First-principles data

formula & case & functional & remark & O 1s core-level binding energy (CLBE, from the surface's pre-adsorption vacuum level, aligned to one measured peak) [eV] & oxygen 1s core-electron binding energy shift (ΔCEBE) from the same level in the substrate [eV] & initial-state part of BE(O 1s) − BE(substrate O 1s) [eV] & final-state term of ΔE$_B$(O 1s) relative to the substrate peak [eV] \\
\hline
amorphous InGaZnO$_4$ with 6.9 OH groups/nm² & surface O atom (bonded to Zn and Ga, and to O of the adsorbate; 0.5 Å below the adsorbate-free surface's top heavy atom) beside adsorbed atomic O, surface coverage 0.86 nm⁻² & r2SCAN ΔSCF on r2SCAN+rVV10 geometries & its lab check passed, but had no case like this; one small patch, and a learned potential made the glass; the surface is metastable, as it has a lower form; a bond of the surface opens & 536.95 & 2.41 & 1.64 & 0.77 \\